First-principles data

## Zn2Al3 (C2/m)
DFT-PBEsol results
V/N: 15.5 A^3/atom

## HfTaFe4 (P6_3mc, hexagonal), biaxially strained by -0.75% in the (0001) plane
DFT-PBE results
V/N: 13.4 A^3/atom

## ZrTa3Si4 (Pm, monoclinic)
DFT-PBEsol results
formation energy per atom: -0.60 eV per atom

## Eu2Sc2CAs2 (P-6m2, hexagonal)
DFT-PBEsol results
V/N: 23.1 A^3/atom

## CaC2-type barium peroxide, biaxially strained by -1.6% in the (100) plane
DFT-PBEsol results
lowest zone-center optical phonon frequency (negative if imaginary): 161.9 cm⁻¹
mean clamped-ion dielectric constant: 3.714
mean long-wavelength refractive index: 1.927
experiment: unstrained BaO2 (I4/mmm): refractive index 1.775 (at 589 nm, middle principal value)

## Ta3Nb4TiC4 (P3m1, trigonal)
DFT-PBE results
mean density of states in a window of roughly ±0.4 eV centred on E_F: 0.479 states/eV per atom

## BeZnSeTe (P3m1)
PBE0@PBE results
calculated minimum direct band gap: 2.782 eV

## Sc3InN4 (Pm-3m, cubic), constrained to the Sc3TiN4 lattice
PET-MAD-S 1.6 (machine-learned potential) results
lowest zone-center optical phonon frequency (negative if imaginary): 181.5 cm⁻¹

## Al2PSb (R3m, rhombohedral)
DFT (r2SCAN) results
remark: doubtful: it includes the strain energy of another functional's geometry
formation energy per atom: -0.42 eV per atom

## Sn3MgO4, 2D sheet, both in-plane lattice constants changed by +0.75%
DFT-PBEsol results
energy difference ΔE with respect to the unstrained lattice: 0.908 meV/atom
mean in-plane 2D stress (positive = tensile): 0.606 N/m

## Ta2TiMoS8 (Pmm2, orthorhombic)
optB88-vdW results
mean density of states in a window of roughly ±0.4 eV centred on E_F: 0.626 states/eV per atom

## KLaZr2O6 (I-42m, tetragonal)
DFT-PBEsol results
calculated minimum direct band gap: 3.717 eV